YSbO4 (space group P21/c), (100) surface; DFT (r2SCAN); ionization potential: 5.77 eV
tetragonal AlCuGeS4 (space group I-4, tetragonal); Meep, on r²SCAN+rVV10 with the gap of HSE06; wire-grid extinction ratio at 365 nm: 11.6 dB; wire-grid transmittance at 365 nm: 79 %